Computed values

Na2Si2O5 [P2_1/c] was studied in r2SCAN, where its number of electrons in occupied 3p states per Si atom equals 0.9, its occupied Si 3p band center relative to the valence band maximum equals -4.38 eV, its number of electrons in occupied 2p states per O atom equals 5.2 and its occupied O 2p band center relative to the valence band maximum equals -2.40 eV.
Within r2SCAN, Rh2Fe [Cm] is found to have a number of electrons in occupied 3d states per Fe atom of 6.5, a band center ε_3d − EF of occupied Fe states of -3.29 eV, a number of electrons in occupied 4d states per Rh atom of 8.3 and a band center ε_4d − EF of occupied Rh states of -2.99 eV.
La8Mg2Ag [C2/m] was studied in r2SCAN, where its number of electrons in occupied 5d states per La atom equals 2.4, its band center ε_5d − EF of occupied La states equals -0.94 eV, its number of electrons in occupied 4f states per La atom equals 0.1, its band center ε_4f − EF of occupied La states equals -0.60 eV, its number of electrons in occupied 4d states per Ag atom equals 9.8 and its band center ε_4d − EF of occupied Ag states equals -4.67 eV.
Ga6La4O15 [Ima2] was studied in r2SCAN, where its number of electrons in occupied 5d states per La atom equals 1.1, its occupied La 5d band center relative to the valence band maximum equals -2.54 eV, its number of electrons in occupied 4f states per La atom equals 0.2, its occupied La 4f band center relative to the valence band maximum equals -1.78 eV, its number of electrons in occupied 4s states per Ga atom equals 0.5 and its occupied Ga 4s band center relative to the valence band maximum equals -5.48 eV.
BaVO3Cl [Pnma] was studied in r2SCAN, where its number of electrons in occupied 3p states per Cl atom equals 5.8 and its occupied Cl 3p band center relative to the valence band maximum equals -0.68 eV.
Within r2SCAN, Fe2Ba2OSe2F2 [I4/mmm] is found to have a number of electrons in occupied 5p states per Ba atom of 6.0, an occupied Ba 5p band center relative to the valence band maximum of -12.83 eV, a number of electrons in occupied 3d states per Fe atom of 6.3, an occupied Fe 3d band center relative to the valence band maximum of -3.05 eV, a number of electrons in occupied 2p states per O atom of 5.2 and an occupied O 2p band center relative to the valence band maximum of -4.70 eV.
Within r2SCAN, Ag16Ba6N [Im-3m] is found to have a number of electrons in occupied 5p states per Ba atom of 6.0, a band center ε_5p − EF of occupied Ba states of -14.14 eV, a number of electrons in occupied 4d states per Ag atom of 9.9, a band center ε_4d − EF of occupied Ag states of -5.02 eV, a number of electrons in occupied 2p states per N atom of 4.7 and a band center ε_2p − EF of occupied N states of -1.99 eV.
Within r2SCAN, Al4Ir3Fe [P4/mmm] is found to have a number of electrons in occupied 3d states per Fe atom of 7.2, a band center ε_3d − EF of occupied Fe states of -1.18 eV, a number of electrons in occupied 5d states per Ir atom of 8.2, a band center ε_5d − EF of occupied Ir states of -3.60 eV, a number of electrons in occupied 3p states per Al atom of 2.2 and a band center ε_3p − EF of occupied Al states of -4.79 eV.
(NH4)2SO4 [Pna21] was studied in r2SCAN+rVV10, where its number of electrons in occupied 2p states per N atom equals 4.2, its occupied N 2p band center relative to the valence band maximum equals -6.72 eV, its number of electrons in occupied 1s states per H atom equals 0.5, its occupied H 1s band center relative to the valence band maximum equals -6.94 eV, its number of electrons in occupied 3p states per S atom equals 1.2 and its occupied S 3p band center relative to the valence band maximum equals -5.49 eV.
Within r2SCAN, Zr3Ga [I4/mmm] is found to have a number of electrons in occupied 4d states per Zr atom of 3.1, a band center ε_4d − EF of occupied Zr states of -1.55 eV, a number of electrons in occupied 4s states per Ga atom of 1.2, a band center ε_4s − EF of occupied Ga states of -6.79 eV, a number of electrons in occupied 4p states per Ga atom of 2.5 and a band center ε_4p − EF of occupied Ga states of -2.39 eV.
PdNi3Co [P2_1/m] was studied in r2SCAN, where its number of electrons in occupied 3d states per Co atom equals 7.7, its band center ε_3d − EF of occupied Co states equals -3.02 eV, its number of electrons in occupied 3d states per Ni atom equals 8.8, its band center ε_3d − EF of occupied Ni states equals -2.29 eV, its number of electrons in occupied 4d states per Pd atom equals 9.3 and its band center ε_4d − EF of occupied Pd states equals -3.41 eV.
Within r2SCAN, Ga4CuPt3Sr2 [P-4m2] is found to have a number of electrons in occupied 5d states per Pt atom of 9.1, a band center ε_5d − EF of occupied Pt states of -3.51 eV, a number of electrons in occupied 3d states per Cu atom of 9.7, a band center ε_3d − EF of occupied Cu states of -3.17 eV, a number of electrons in occupied 4s states per Ga atom of 1.4 and a band center ε_4s − EF of occupied Ga states of -6.59 eV.
Within r2SCAN+rVV10, Bi3Pt2Sb [P2_1] is found to have a number of electrons in occupied 5d states per Pt atom of 9.0, a band center ε_5d − EF of occupied Pt states of -3.64 eV, a number of electrons in occupied 6s states per Bi atom of 1.8, a band center ε_6s − EF of occupied Bi states of -11.00 eV, a number of electrons in occupied 6p states per Bi atom of 3.1 and a band center ε_6p − EF of occupied Bi states of -3.09 eV.
Within r2SCAN, Au2Ba6S [Pnnm] is found to have a number of electrons in occupied 5p states per Ba atom of 6.0, a band center ε_5p − EF of occupied Ba states of -14.62 eV, a number of electrons in occupied 5d states per Au atom of 9.8, a band center ε_5d − EF of occupied Au states of -4.79 eV, a number of electrons in occupied 3p states per S atom of 5.5 and a band center ε_3p − EF of occupied S states of -3.70 eV.
Na3EuP2O8 [C2/m] was studied in r2SCAN, where its number of electrons in occupied 2p states per O atom equals 5.0 and its occupied O 2p band center relative to the valence band maximum equals -2.52 eV.
Within r2SCAN, Ni2IrCu [Cmmm] is found to have a number of electrons in occupied 3d states per Ni atom of 8.8, a band center ε_3d − EF of occupied Ni states of -1.94 eV, a number of electrons in occupied 5d states per Ir atom of 8.0, a band center ε_5d − EF of occupied Ir states of -3.61 eV, a number of electrons in occupied 3d states per Cu atom of 9.7 and a band center ε_3d − EF of occupied Cu states of -2.70 eV.
TlAlCl4 [Pnma] was studied in r2SCAN+rVV10, where its number of electrons in occupied 6s states per Tl atom equals 2.0, its occupied Tl 6s band center relative to the valence band maximum equals -2.44 eV, its number of electrons in occupied 6p states per Tl atom equals 0.6, its number of electrons in occupied 3p states per Al atom equals 1.5, its number of electrons in occupied 3p states per Cl atom equals 5.5 and its occupied Cl 3p band center relative to the valence band maximum equals -1.56 eV.
Within r2SCAN, Sn2Cu2La [P2_1/m] is found to have a number of electrons in occupied 5d states per La atom of 2.3, a band center ε_5d − EF of occupied La states of -2.28 eV, a number of electrons in occupied 4f states per La atom of 0.2, a band center ε_4f − EF of occupied La states of -1.59 eV, a number of electrons in occupied 3d states per Cu atom of 9.7 and a band center ε_3d − EF of occupied Cu states of -3.29 eV.
Bi2Te [I4_1/amd] was studied in r2SCAN+rVV10, where its number of electrons in occupied 6s states per Bi atom equals 1.9, its band center ε_6s − EF of occupied Bi states equals -10.89 eV, its number of electrons in occupied 6p states per Bi atom equals 2.9, its band center ε_6p − EF of occupied Bi states equals -2.88 eV, its number of electrons in occupied 5s states per Te atom equals 1.8 and its band center ε_5s − EF of occupied Te states equals -10.95 eV.
Fe6GaGe [P-6m2] was studied in r2SCAN, where its number of electrons in occupied 4s states per Ge atom equals 1.5, its band center ε_4s − EF of occupied Ge states equals -9.82 eV, its number of electrons in occupied 4p states per Ge atom equals 3.3 and its band center ε_4p − EF of occupied Ge states equals -4.40 eV.
C16H17N3O4 [P-1] was studied in r2SCAN+rVV10, where its number of electrons in occupied 2p states per N atom equals 2.9 and its occupied N 2p band center relative to the valence band maximum equals -5.93 eV.
UCuPO [P4/nmm] was studied in r2SCAN, where its number of electrons in occupied 3p states per P atom equals 3.9, its occupied P 3p band center relative to the valence band maximum equals -3.80 eV, its number of electrons in occupied 2p states per O atom equals 4.6 and its occupied O 2p band center relative to the valence band maximum equals -5.39 eV.
YCo2AsN [Cmcm] was studied in r2SCAN, where its number of electrons in occupied 4p states per As atom equals 3.8, its band center ε_4p − EF of occupied As states equals -5.04 eV, its number of electrons in occupied 2p states per N atom equals 4.2 and its band center ε_2p − EF of occupied N states equals -4.83 eV.
Ga4CuY [Cmcm] was studied in r2SCAN, where its number of electrons in occupied 4p states per Ga atom equals 2.1 and its band center ε_4p − EF of occupied Ga states equals -3.91 eV.
BaSrCa2Ag4 [R-3m] was studied in r2SCAN, where its number of electrons in occupied 5p states per Ba atom equals 6.0, its band center ε_5p − EF of occupied Ba states equals -13.94 eV, its number of electrons in occupied 4d states per Ag atom equals 9.9 and its band center ε_4d − EF of occupied Ag states equals -4.92 eV.
Cu4SnS4 [Pnma] was studied in r2SCAN, where its number of electrons in occupied 3d states per Cu atom equals 9.8, its band center ε_3d − EF of occupied Cu states equals -2.38 eV, its number of electrons in occupied 5s states per Sn atom equals 1.3, its band center ε_5s − EF of occupied Sn states equals -8.82 eV, its number of electrons in occupied 5p states per Sn atom equals 1.9 and its number of electrons in occupied 3p states per S atom equals 4.8.
PbSrGeO4 [P2_12_12_1] was studied in r2SCAN, where its number of electrons in occupied 6s states per Pb atom equals 1.8, its occupied Pb 6s band center relative to the valence band maximum equals -5.39 eV, its number of electrons in occupied 6p states per Pb atom equals 1.0, its occupied Pb 6p band center relative to the valence band maximum equals -2.36 eV, its number of electrons in occupied 4s states per Ge atom equals 0.5 and its occupied Ge 4s band center relative to the valence band maximum equals -6.47 eV.
Within r2SCAN+rVV10, C2H2N10Rb2 [P2_1/c] is found to have a number of electrons in occupied 4p states per Rb atom of 6.0, an occupied Rb 4p band center relative to the valence band maximum of -9.19 eV, a number of electrons in occupied 2p states per C atom of 2.1, an occupied C 2p band center relative to the valence band maximum of -5.96 eV, a number of electrons in occupied 2p states per N atom of 3.4 and an occupied N 2p band center relative to the valence band maximum of -4.03 eV.
Within r2SCAN+rVV10, Al2SbSe4 [P4/nnc] is found to have a number of electrons in occupied 3p states per Al atom of 1.7, a number of electrons in occupied 5s states per Sb atom of 1.9, an occupied Sb 5s band center relative to the valence band maximum of -7.83 eV, a number of electrons in occupied 5p states per Sb atom of 2.6, an occupied Sb 5p band center relative to the valence band maximum of -2.72 eV and a number of electrons in occupied 4p states per Se atom of 4.6.
Er5Rh4Ge10 [P4/mbm] was studied in r2SCAN, where its number of electrons in occupied 4p states per Ge atom equals 2.8 and its band center ε_4p − EF of occupied Ge states equals -3.26 eV.
Within r2SCAN, CaTi4S8 [R-3m] is found to have a number of electrons in occupied 3d states per Ti atom of 2.6, a band center ε_3d − EF of occupied Ti states of -3.48 eV, a number of electrons in occupied 3p states per S atom of 4.7 and a band center ε_3p − EF of occupied S states of -3.68 eV.
Within r2SCAN, Au3Zn8 [C2/m] is found to have a number of electrons in occupied 5d states per Au atom of 9.7, a band center ε_5d − EF of occupied Au states of -5.65 eV, a number of electrons in occupied 3d states per Zn atom of 10 and a band center ε_3d − EF of occupied Zn states of -8.12 eV.